## orthorhombic Ru3Ga2Al [No. 65], (100) face, 8.4 Å thin film
r2SCAN+SOC results
work function Φ: 4.73 eV

## CaLa2P, (11-20) thin film, ca. 8 Å thick, in the ordered crystal's own setting, outermost Ca sites occupied by Ba
PBEsol results
work function Φ: 2.63 eV

## trigonal NiBiTe [No. 156], (11-20) face, 12.0 Å thin film
SG4 results
work function Φ: 4.43 eV

## monoclinic Nb4GeSe8 [No. 12], 2D sheet, 1 layer thick
HSE06 results
work function Φ: 5.72 eV

## 2H-niobium(IV) telluride, 2D sheet, 2-layer stack
rVV10 results
work function Φ: 5.23 eV

## tetragonal LaNiSiN [No. 129], (100) face, 7.6 Å thin film
BEEF-vdW results
work function Φ: 3.25 eV

## hexagonal Rh3Cu [No. 187], (11-20) face, 8.0 Å thin film
r²SCAN results
work function Φ: 4.46 eV

## Mg2CuNiGe2, (010) thin film, t_film ≈ 12 Å, surface ∥ parent {001}_tet
HSE06 results
work function Φ: 3.74 eV